{"compound": "ZnSc₄N₂S", "space_group": "P6̄m2", "system": "V_{N}⁰ center, μ_N at the N-rich limit", "method": "r2SCAN meta-GGA", "ΔEf without atomic relaxation [eV]": 5.14, "net magnetic moment change Δμ [μ_B]": 0.0}